r²SCAN on HSE06 geometries run on ordered Hf0.5Zr0.5O2 [Pc], W_{Hf}–Al_{Zr}, polar orthorhombic phase, Hf and Zr in alternate (001) planes, charge -2, spin 3/2, about C1 symmetry, nucleus: O with 1 Hf at 2.10 Å, 1 W at 2.10 Å and 1 Zr at 2.11 Å, 2.1 Å from the atom with the most spin (remark: the sign means little, as η is near 1) finished: ¹⁷O quadrupolar coupling constant CQ = -2.05 MHz